BiAs₃S₆ in P2₁/m, 2D sheet, 1-layer
functional: r2SCAN+D3(BJ)
average nearest-neighbor distance: 2.369 Å
geometric thickness (center to center of the outermost atoms): 9.416 Å
cell length a: 3.637 Å
lattice constant b: 12.79 Å

(010)-oriented Pt₃S₂Se₂Te₂ surface in Cm, 5.8-Å-thick slab
functional: r2SCAN
remark: doubtful: it includes the strain energy of another functional's geometry
surface energy γ: 0.9 J m-2

Pt₂GeBi in Pbcm
functional: rev-vdW-DF2
electronic DOS in a window of about ±0.4 eV centered on the Fermi energy: 0.454 states/eV per atom

AlGaS₃ in R32, neutral missing Al atom, 70 atoms per supercell
functional: r2SCAN
highest spin magnetic moment among all atomic sites: 0.281 μB

Nb2Te3 in C2/m, (100) surface, 12.4 Å film
functional: LDA
electronic DOS in a window of about ±0.2 eV centered on the Fermi energy: 0.498 states/eV per atom

Ba₅Sb₄ in P2₁/c, K dopant on a Ba site (site 1 of 3), 1 in every 20 substituted
functional: PBEsol
cell length a: 9.853 Å
lattice constant b: 8.975 Å
c-axis lattice parameter: 8.945 Å
average bond length at the dopant site (6 nearest neighbors): 3.651 Å
ΔV/V (per-atom volumes): -0.642 %

YInSe3 in R3m
functional: rVV10
bulk modulus B: 36 GPa

SnHfS₂ in R3̄m
functional: PBEsol
mean atomic volume: 23 Å³/atom

VWNb₂S₈ in Pmm2, neutral vanadium-on-Nb antisite (site 2 of 2), 24 atoms per supercell
functional: r2SCAN+D3(BJ)
remark: doubtful
spin polarization near the Fermi level: -33.67 %

(110)-oriented Na₃BrI₂ surface in I4/mmm, 12.6-Å-thick slab
functional: HSE06
surface energy γ: 0.1 J m-2

Ir₆Nb₇ in R3̄m
functional: r2SCAN+SOC
electronic DOS in a window of about ±0.4 eV centered on the Fermi energy: 0.807 states/eV per atom

Ca3Au8Sn3 in P-1, neutral Au vacancy (10-fold site), 28-atom cell, from the pure elements
functional: SevenNet-0 (machine-learned potential)
formation energy E_f: 0.5 eV

(101)-oriented AgZr₅ surface in P4/mmm, 6.1-Å-thick slab
functional: MEAM (force field)
surface energy γ: 2.1 J m-2

(101̄0)-oriented Cu₄PtCo surface in P3̄m1, 9.0-Å-thick slab
functional: r2SCAN
surface energy γ: 1.8 J m-2

AlNdSi₂ in P3̄m1
functional: PBEsol
electronic DOS in a window of about ±0.4 eV centered on the Fermi energy: 1.654 states/eV per atom
spin polarization near the Fermi level: 81.56 %
highest spin magnetic moment among all atomic sites: 3.199 μB

Ni₃Ir₃Zr₂ in Pmmm
functional: vdW-DF3-opt2
electronic DOS in a window of about ±0.4 eV centered on the Fermi energy: 0.813 states/eV per atom

(100)-oriented SnScBa surface in P4/nmm, 9.9-Å-thick slab
functional: HSE06
electronic DOS in a window of about ±0.2 eV centered on the Fermi energy: 0.889 states/eV per atom

(101̄0)-oriented AlTaTi surface in P6₃/mmc, 15.8-Å-thick slab
functional: HSE06
E_vac − E_F: 4.0 eV

CrMoC in P3m1, neutral missing Cr atom, 27 atoms per supercell
functional: r2SCAN
electronic DOS in a window of about ±0.4 eV centered on the Fermi energy: 0.634 states/eV per atom

CdRbSbBr₂Cl₄ in C2
functional: HSE06+BSE
lowest direct exciton binding energy: 1.011 eV
lowest bright exciton energy: 3.135 eV
index of refraction at 589 nm (excitons included): 2.165

Al₄NiCo₃ in P4/mmm, Cu dopant on a Co site (site 2 of 2), 1 in every 12 substituted
functional: MS1
remark: doubtful: it includes the strain energy of another functional's geometry
energy of substitution: 0.7 eV

In₈As₇Sb in I4̄2m
functional: r2SCAN
cell length a: 6.167 Å
c-axis lattice parameter: 24.64 Å

AgPt₂Y₅ in I4/mcm, neutral Y-on-Ag antisite, 32-site supercell, all Δμ = 0 relative to the elemental phases
functional: r2SCAN
formation energy E_f: 1.7 eV

ScMo2Al4 in I4/mmm
functional: vdW-DF
electronic DOS in a window of about ±0.4 eV centered on the Fermi energy: 0.497 states/eV per atom